WNi4 in I4/m
functional: DFT-HSE06
near-Fermi-level density of states (DOS, window half-width ≈ 0.2 eV): 0.520 states/eV per atom

C6H6N2O2 in Pna21, No. 33, under 2 GPa
functional: HSE06+D3
distance from N to its farthest first-shell neighbor: 1.347 Å
ΔV/V: -9.446 %

WRh7 in Fm-3m, No. 225
functional: r2SCAN+rVV10
cell volume per atom: 13.8 A^3/atom

CaPbTe2 in P4/mmm, No. 123
functional: DFT-PBEsol
cell volume per atom: 32.6 A^3/atom

YbMn2Sn2 in I4/mmm
functional: MS-B86bl
remark: not the ground state; doubtful
enthalpy of formation: -0.25 eV atom⁻¹

Ni8N in Fm-3m, No. 225, ε_[001] = +0.5%, uniaxial
functional: LAK
calculated energy gap: 0.00 eV

MoFe3 in Cmcm
functional: DFT-PBEsol
enthalpy of formation: 0.07 eV atom⁻¹

YGaN2 in C2/m, No. 12
functional: SevenNet-l3i5+D3(BJ) (machine-learned potential)
cell volume per atom: 12.2 A^3/atom

C4H7BrINTe2 in Cc, No. 9, under 6 GPa
functional: DFT-HSE06
effective mass of electrons: 1.42 m0

TiMo2AlC2 in P63/mmc, No. 194
functional: DFT-HSE06
calculated energy gap: 0.00 eV

Ag5F4I in I4/m, No. 87
functional: DFT-HSE06
photon energy at which the absorption coefficient reaches 10 μm⁻¹: 3.726 eV
reflectance R at λ = 589 nm: 14.48 %
n(589 nm): 2.228
k (589 nm): 0.025
n(193 nm): 1.755
k (193 nm): 1.072

AgAlS2 in Pna21, No. 33
functional: DFT-r2SCAN
remark: doubtful
directional harmonic mean hole mass ⟨1/m_h*⟩⁻¹: 1.049 m0

Zr3AlP in Cmcm, No. 63
functional: PET-MAD-S 1.6 (machine-learned potential)
cell volume per atom: 20.6 A^3/atom

Co4Pt5Ni in P4/mmm, at 1.5 GPa
functional: DFT-r2SCAN
unit-cell parameter a: 2.680 Å
c-axis length: 18.41 Å
ρ_calc: 15.95 g/cm^3
average nearest-neighbor distance: 2.637 Å
average distance from the Co site to its 12 nearest neighbors: 2.656 Å

Ga2AlP3 in Cm, No. 8, under 4 GPa
functional: GLLB-SC
remark: doubtful
effective mass of electrons: 0.30 m0

Cu2Se3 in R-3m, No. 166
functional: rMS-RPBEl
remark: doubtful: it includes the strain energy of another functional's geometry
enthalpy of formation: 0.11 eV atom⁻¹